{"compound": "SnSiGe4N8", "space_group": "Pm", "method": "LDA", "energy of mixing from SnSi5N8 and SnGe5N8 in the Pm structure [meV/atom]": 15.79}